Simulation summary

formula	system	method	remark	result
otherwise H-covered Si(001)-2×1 with rebonded SB steps	reaction PH3(g) → PH2* + H* (dissociative adsorption) at the two atoms of the upper terrace's last dimer (bare Si and bare Si), 4.73 nm² cell	rev-vdW-DF2//r²SCAN+rVV10	not checked against measurements	E_ads before reaction (negative = bound) -0.84 eV; energy change on going from the separated reactants to the product -2.16 eV
OH-terminated α-quartz SiO2(0001) (9.7 geminal silanols/nm²)	etch step (*O)2Si(OH)2 + SF4(g) → (*O)2SiF(OH) + SF3(OH)(g) (SF4 replacing OH), 1.44 nm² slab cell	ωB97M-V//r²SCAN+rVV10	not checked against measurements	E_ads before reaction (negative = bound) -0.30 eV; reaction energy at infinite separation of both reactants and products -0.27 eV; energy of the separated products relative to the separated reactants, at the most favourable site found -0.36 eV; ΔE_rxn (separated reactants → adsorbed products, before desorption) -0.23 eV; desorption energy of the gaseous reaction product -0.04 eV
Si0.5Ge0.5(100)-2×1 capped with one H per dimer atom	etch step H2O2(g) → H2O (near the surface, with no covalent bond to it) + O (on its neighbour Si and the site's own Ge), with the surface's Si-Ge (the named bond) parted (the first reaction of H2O2 near the Ge-Si dimer bond of (*Ge)2(*SiH)GeH), 1.22 nm² slab cell	HSE06-D3(BJ)//r²SCAN+rVV10	not checked against measurements; one random arrangement of the alloy	E_ads before reaction (negative = bound) -0.22 eV; energy change from the separated reactants to the product -4.62 eV